Simulation summary

orthorhombic Al₂SeO₆(001) surface (space group Pnnm, no. 58), terminated by half a layer of SeO₂ over 2 O; r2SCAN meta-GGA; surface formation energy 1.6 J/m²
orthorhombic AgNiSbS₃ (space group P2₁2₁2₁, no. 19), Sn_Sb defect, at the chemical potential limit most favorable to the defect; r²SCAN with HSE06 band edges; midgap formation energy 0.68 eV
diamond cubic Si, P_Si–P_Si complex; r2SCAN meta-GGA; relative energy of the most stable configuration found at 3.85 Å separation (q = +2, closest pair set to zero) -0.54 eV; relative energy of the most stable configuration found at 4.52 Å separation (q = +2, closest pair set to zero) -0.63 eV; relative energy of the most stable configuration found at 5.45 Å separation (q = +2, closest pair set to zero) -0.66 eV
GdGa₀.₈₇₅Ti₀.₁₂₅O₃ (space group Pnma, no. 62), random substitutional alloy; r²SCAN+U; mean magnitude of ms(Gd) inside atomic spheres 6.86 μB; mean magnitude of ms(Ti) inside atomic spheres 0.65 μB
moganite (SiO₂) (space group C2/c, no. 15), Al_Si defect, 8f (0.17, 0.25, 0.15); r²SCAN with HSE06 band edges (remark: further charges may be stable); emission FWHM at room temperature for electron capture in charge state 0 0.87 eV
4H-SnS2 (space group P63mc), interstitial S; r²SCAN+rVV10 with HSE06 band edges (remark: further charges may be stable); ZPL energy for electron capture by the +1 charge state 1.17 eV; Franck-Condon shift dFC for capture of an electron by a center of charge +1 0.45 eV; mean phonon energy ħω for electron capture at q = +1 28 meV; S (Huang–Rhys, lower bound) for e⁻ capture at q = +1 16.2; classical barrier for nonradiative electron capture in the +1 charge state 0.28 eV; free-to-bound emission peak (radiative electron capture, initial q = +1) 0.72 eV
rhombohedral ScFe₆Ge₄ (space group R-3m, no. 166), neutral V_Fe defect, Fe-rich regime; r2SCAN meta-GGA; defect formation energy without geometry optimisation 1.27 eV; variation of the total magnetic moment 3 μB
Cu2MgO4 (space group I41/a), interstitial O, in equilibrium with the phases into which the crystal would decompose; r²SCAN with HSE06 band edges; E_form at the VBM (q = +2) 0.44 eV; E_form at the VBM (q = +1) 1.12 eV; E_form at the VBM (q = 0) 2.13 eV